DFT results

Compound & Space group & System & Theory & Remark & Result \\
\hline
Pd$_2$In$_3$ & P$\bar{3}$m1 & - & HISS & doubtful & density of states within about 0.4 eV of the Fermi level 0.263 states/eV per atom \\
RhCu$_2$Zn$_5$ & C2/m & $\mathrm{Rh_{Zn}}$ (q = 0) defect (next to 4 Rh and 8 Zn), simulation box of 32 atoms & hybrid DFT (HSE06) & - & density of states within about 0.4 eV of the Fermi level 0.213 states/eV per atom \\
Ta$_3$TiC$_3$Si & Cm & $\mathrm{V_{Ta}}$ (q = 0) defect (site 3 of 3), simulation box of 24 atoms & DFT (PBEsol) & - & density of states within about 0.4 eV of the Fermi level 0.321 states/eV per atom \\
TiCoSn & P6$_3$/mmc & $\mathrm{Ti_{Co}}$ (q = 0) defect, simulation box of 36 atoms & HSE12 & - & density of states within about 0.4 eV of the Fermi level 0.451 states/eV per atom \\
Cr3Si-type Ti$_3$Pt & - & $\mathrm{Y_{Pt}}$ defect, Y doping level: 25% & hybrid DFT (HSE06) & doubtful: the average over energy may be far from the value at the Fermi level itself, and can even change the other way & density of states within about 0.4 eV of the Fermi level 0.707 states/eV per atom \\
TaMo$_5$Mn$_2$Ru$_4$ & I4mm & - & HISS & - & density of states within about 0.4 eV of the Fermi level 0.668 states/eV per atom \\
MgZnScAs$_2$ & P3m1 & - & hybrid DFT (HSE06) & - & density of states within about 0.4 eV of the Fermi level 0.358 states/eV per atom \\
Al & Immm & - & MGGAC & - & density of states within about 0.4 eV of the Fermi level 0.366 states/eV per atom \\
ScHf$_2$Zr$_4$Ti & P4/mmm & $\mathrm{Ti_{Sc}}$ (q = 0) defect, simulation box of 32 atoms & DFT (r2SCAN) & - & density of states within about 0.4 eV of the Fermi level 1.413 states/eV per atom \\
LaYIrZn & F$\bar{4}$3m & $\mathrm{Lu_{La}}$ defect, sublattice concentration 1/8 & HSE12s & - & density of states within about 0.4 eV of the Fermi level 0.459 states/eV per atom \\
Ta3Sn & Pm-3n & Cd substituting for Sn, 25% Cd & LAK & - & density of states within about 0.4 eV of the Fermi level 1.019 states/eV per atom \\
Hf5Ge3 & P63/mcm & Ti substituting for Hf (8-fold site), 5% Ti & DFT (PBEsol) & - & density of states within about 0.4 eV of the Fermi level 0.506 states/eV per atom \\
GaB$_3$N$_2$P$_2$ & Cm & $\mathrm{Si_{Ga}}$ defect (3-fold site), sublattice concentration 1/4 & HSE06+D3(BJ) & - & density of states within about 0.4 eV of the Fermi level 0.100 states/eV per atom \\
V4AgTe8 & F-43m & - & DFT (LDA) & - & density of states within about 0.4 eV of the Fermi level 0.672 states/eV per atom; spin polarisation near the Fermi level 39.48 %; largest spin moment on one atom 1.486 μB \\
Mg$_{11}$YCu & C2/m & $\mathrm{Y_{Cu}}$ (q = 0) defect, simulation box of 52 atoms & DFT (PBEsol) & - & density of states within about 0.4 eV of the Fermi level 0.492 states/eV per atom \\
SrAgCu2Sb2 & P-3m1 & Hf substituting for Sr, 1 in 4 & DFT (r2SCAN) & - & density of states within about 0.4 eV of the Fermi level 0.286 states/eV per atom \\